{"formula": "monoclinic HfO2", "sg": "P21/c", "case": "Ta on Hf's site next to interstitial N, charge -3, spin 1/2, about C1 symmetry, nucleus: Ta with 6 O at 1.98 to 2.33 Å and 1 N at 2.10 Å, part of the defect and with the most spin", "xc": "HSE06", "net spin on the atom (in its Voronoi cell) [electrons]": 0.660, "net s spin on the atom (in its PAW sphere) [electrons]": 0.103, "net p spin on the atom (in its PAW sphere) [electrons]": 0.002, "net d spin on the atom (in its PAW sphere) [electrons]": 0.639, "net f spin on the atom (in its PAW sphere) [electrons]": 0.001}
{"formula": "Si", "case": "substitutional Zn next to interstitial Ni, charge 0, spin 1, about C3v symmetry, nucleus: Zn with 4 Si at 2.26 to 2.52 Å and 1 Ni at 2.30 Å, part of the defect, 2.3 Å from the atom with the most spin", "xc": "HSE06", "remark": "the ground state is unsure", "quadrupole coupling eQVzz/h of ⁶⁷Zn [MHz]": -45.6, "field-gradient asymmetry η": 0.00, "net spin on the atom (in its Voronoi cell) [electrons]": 0.164, "net p spin on the atom (in its PAW sphere) [electrons]": 0.072, "net d spin on the atom (in its PAW sphere) [electrons]": -0.001}
{"formula": "Mg atom dissolved interstitially in amorphous W₃₉Si₂₃N₃₈", "case": "initial guess: largest voids, structure relaxed, mean across sites", "xc": "RPBE on r²SCAN geometries", "remark": "not checked against measurements; a learned potential made the glass; the glass settled further at some sites", "solution energy (against bulk Mg) [eV]": -0.83}
{"formula": "fluorinated ZnO(101̄0) surface of wurtzite, 11.9 F per nm²", "case": "C atom (bonded to 3 H and Si; one of 2 alike) of intact adsorbed SiMe2(NMe2)2, adsorption density 0.75 nm⁻²", "xc": "PBEsol ΔSCF on r²SCAN+rVV10 geometries", "remark": "its lab check passed, but had no case like this; the surface is metastable, as it has a lower form; a bond of the surface opens", "core-level C 1s binding energy (from the vacuum level of the adsorbate-free surface, calibrated to one measured line) [eV]": 290.92}
{"formula": "non-crystalline Al₂O₃ layer over a non-crystalline InGa₃Zn₂O₈ underlayer", "case": "Al atom (bonded to 4 O at 1.76 to 1.88 Å and 1 N at 1.98 Å; bonded to the added N; 3.2 Å into the amorphous Al2O3 from the interface) at an O vacancy with added N (charge +5; 5.0 Å into the amorphous Al2O3 from the interface) in a stack", "xc": "HSE06", "remark": "one small model of the interface; includes a wider rearrangement of the stack; atoms move off their sites", "intrinsic-atomic-orbital (IAO) charge of Al (ground state) [e]": 1.26}
{"formula": "protolytic elimination of H₂ from GeH₄ + (CH₃)₃CNH₂ to form GeH₃NHC(CH₃)₃ in the gas phase", "xc": "ωB97M-V//ωB97X-D3(BJ)", "Eckart tunneling factor at the highest transition state (100 °C)": 4.1, "Eckart tunneling factor at the highest transition state (200 °C)": 2.2, "Eckart tunneling factor at the highest transition state (300 °C)": 1.7, "Eckart tunneling factor at the highest transition state (400 °C)": 1.4}
{"formula": "a shorted capacitor of wurtzite Ga0.67Sc0.33N (0001) between Hf(0001) electrodes", "case": "8 cation planes thick, ordered alloy with zigzag chains of the rarer cation, hcp Hf strained to fit the film, single domain", "xc": "r²SCAN+rVV10", "remark": "not checked against measurements", "mean out-of-plane polar cation-anion offset in the bulk [Å]": 0.58}
{"formula": "one additional S atom incorporated in an amorphous WN matrix", "case": "in one cell, at the highest saddle of the easiest endless path, with nearby atoms N 2.31, W 2.33, W 2.36, N 2.39, W 2.42, N 2.57, N 2.59, W 2.64, W 2.84 Å away", "xc": "r2SCAN", "remark": "a learned potential made the glass", "Bader charge of S [e]": -0.74, "rough partial volume of S [Å³]": 15.7, "largest displacement of a host atom (one of N) [Å]": 0.87}
{"formula": "3C-SiC", "case": "Rh replacing Si, total spin moment of 0 μB in the +1 charge state and 1 μB in the 0 charge state", "xc": "r2SCAN", "remark": "such energies were too low in their lab check", "vertical emission energy if radiative (electron capture at charge +1) [eV]": 0.09, "vertical photoionization energy (electron release from charge 0) [eV]": 0.62, "vertical emission energy if radiative (hole capture at charge 0) [eV]": 1.10, "vertical photoionization energy (hole release from charge +1) [eV]": 1.63}
{"formula": "polar o-Hf₀.₅Zr₀.₅O₂ with 3.12% of the cations replaced by Ba and 1.56% of the O sites left vacant as compensation", "case": "biaxially strained (-2%) (001) film, single Zr₁₆Hf₁₅BaO₆₃ SQS, coherent polarization reversal by exchange of the polar and nonpolar spacer layers", "xc": "PBEsol", "remark": "the same calculation in r2SCAN+rVV10 missed its lab check; real films switch at far lower fields", "intrinsic coercive field from the path's steepest slope (forward) [MV/cm]": 12.9, "intrinsic coercive field from the path's steepest slope (backward) [MV/cm]": 10.3}
{"formula": "CaF₂", "sg": "Fm3̄m, No. 225", "case": "Na replacing Ca next to a F-site vacancy, charge 0, atom: Na with 7 F at 2.28 to 2.40 Å, part of the defect", "xc": "HSE06 ΔSCF on r²SCAN geometries", "remark": "such values missed their lab check, which had only other elements", "core-level Na 1s binding-energy shift (relative to Na on Ca's site at charge -1) [eV]": 0.48}
{"formula": "SiO₂ on (001) silicon (model 3)", "case": "O atom (bonded to 2 Si at 1.60 Å with an angle of 156°; 3.2 Å from the defect's centre; 4.6 Å into the amorphous SiO2 from the other interface) at an O dangling bond (backed by one Si) with Cl in place of the O (charge 0; 5.5 Å into the amorphous SiO2 from the interface) in a stack", "xc": "r²SCAN ΔSCF on HSE06 geometries", "remark": "atoms' shifts narrowly missed their lab check; one small model of the interface", "core-level O 1s binding-energy shift (relative to the mean line inside the amorphous SiO2 without the defect) [eV]": -0.12}
{"formula": "a free-standing (110) film of 8 cation layers cut from monoclinic (P21/c) Hf0.5Zr0.5O2", "case": "Hf and Zr in alternate planes, with 1 HCl taken up on each face per 38 Å² cell", "xc": "r²SCAN+rVV10", "remark": "not checked against measurements; sensitive to the arrangement of H", "change from the bulk in the spacing between cation layers 1 and 2 (counted from the face with the higher vacuum level) [%]": -9.4, "change from the bulk in the spacing between cation layers 2 and 3 (counted from the face with the higher vacuum level) [%]": 3.9, "change from the bulk in the spacing between cation layers 3 and 4 (counted from the face with the higher vacuum level) [%]": -2.4, "change from the bulk in the spacing between cation layers 4 and 5 (counted from the face with the higher vacuum level) [%]": 1.5, "change from the bulk in the spacing between cation layers 5 and 6 (counted from the face with the higher vacuum level) [%]": -2.1, "change from the bulk in the spacing between cation layers 6 and 7 (counted from the face with the higher vacuum level) [%]": 3.2}
{"formula": "zircon-type HfSiO₄", "case": "Sb replacing Hf, charge -2, spin 1/2, about D2d symmetry, nucleus: Hf with 8 O at 2.03 to 2.39 Å, 3.64 Å from the atom with the most spin, mean of 4 alike", "xc": "r²SCAN on HSE06 geometries", "remark": "this charge is never the stable one; the isotropic part lacks core polarization", "isotropic ¹⁷⁷Hf hyperfine coupling a [MHz]": -6.03, "axial ¹⁷⁷Hf hyperfine coupling b (A∥ = a + 2b) [MHz]": -0.67}
{"formula": "cluster of 6 Nb atoms on the bare GaN(101̄0) surface", "xc": "r²SCAN+rVV10", "remark": "this method missed its lab check; reactions weren't searched for, so a lower one may exist", "energy of a form that breaks surface bonds, relative to the lowest intact form [eV]": -3.54}
{"formula": "isolated neutral Re–Os atom pair", "case": "lowest-energy electronic solution found, classical scattering integral over the repulsive part of the pair potential, energy as ECM", "xc": "scalar-relativistic r²SCAN", "remark": "not checked against measurements", "momentum-transfer cross section (at 100 eV) [Å²]": 5.08, "momentum-transfer cross section (at 300 eV) [Å²]": 3.53, "momentum-transfer cross section (at 1000 eV) [Å²]": 2.17, "momentum-transfer cross section (at 3000 eV) [Å²]": 1.29}